Calculated properties

aqueous-phase [MoO(C2H4NO2)(OH)2(H2O)], octahedral, doublet, ligand bound by 1 amine N and 1 carboxyl O; ligand, in any protonation state: glycinate by B3LYP-D4/C-PCM with 12 explicit outer waters -> count of accepted hydrogen bonds from outer-sphere water 6